Simulation summary

## PbO (Ibam, orthorhombic)
r2SCAN+rVV10 results
bulk modulus: 28 GPa
experimental value: PbO (phase not stated): bulk modulus 23.1 GPa

## NaIn₂Bi (Pmma, orthorhombic)
r2SCAN+rVV10 results
bulk modulus: 38 GPa

## Mn3Ni2Be20Al5 (C2)
PBEsol results
bulk modulus: 151 GPa

## Ti₅Si (R32, rhombohedral)
r2SCAN results
bulk modulus: 129 GPa

## GaSn₃Sb (C2/m, monoclinic)
r2SCAN+rVV10 results
bulk modulus: 47 GPa

## hexagonal MnPtGa
r2SCAN results
bulk modulus: 150 GPa

## Ta₂B (I4/mcm, tetragonal)
r2SCAN results
bulk modulus: 261 GPa

## Cd₃ZnCr₈S₁₆ (P6₃mc, hexagonal)
r2SCAN results
bulk modulus: 89 GPa

## CaSiO₃ (R3̄, rhombohedral)
r2SCAN results
bulk modulus: 72 GPa
experimental value: CaSiO3 (perovskite, Pm-3m): bulk modulus 232 GPa (298 K, isothermal)

## Mg₈Fe₂O₁₁ (P3̄m1, trigonal)
r2SCAN results
bulk modulus: 107 GPa

## Ba₂Fe₃CdAs₄ (P4/nmm, tetragonal)
r2SCAN results
bulk modulus: 57 GPa

## Mn₂Ni₃Ga (P6₃/mmc, hexagonal)
r2SCAN results
bulk modulus: 151 GPa

## Sr₃Co₂O₅Br₂ (Cmce, orthorhombic)
r2SCAN+U+rVV10 results
bulk modulus: 53 GPa

## CaPdSn (Pnma, orthorhombic)
r2SCAN results
bulk modulus: 73 GPa

## GdCo (P6₃/mmc, hexagonal)
r2SCAN results
bulk modulus: 71 GPa

## Mo₄CH₂ (Pbam, orthorhombic)
r2SCAN results
bulk modulus: 284 GPa

## Cu₂Cr₂GeO₆ (C2/m, monoclinic)
r2SCAN+U results
bulk modulus: 145 GPa

## inverse Heusler Ti₂MnAl
r2SCAN results
bulk modulus: 104 GPa

## NdFeSi (P4/nmm, tetragonal)
r2SCAN results
bulk modulus: 78 GPa

## MgTi₁₄O₂₅ (P1, triclinic)
r2SCAN+U results
bulk modulus: 179 GPa

## Cs₂RuH₈ (C2/c, monoclinic)
r2SCAN results
bulk modulus: 15 GPa

## Zr5Sb4 (P63/mcm)
PBEsol results
bulk modulus: 119 GPa

## Ba₂NiSeO₆ (R3̄m, rhombohedral)
r2SCAN+U results
bulk modulus: 105 GPa

## half-Heusler ZrNiSn
r2SCAN results
bulk modulus: 132 GPa